DFT results

When ZnPt₄Ni₂Pd₂ [Imm2] is calculated with PET-OMat-S (machine-learned potential) (remark: without LO-TO splitting), the ω_max(Γ) is 219 cm⁻¹.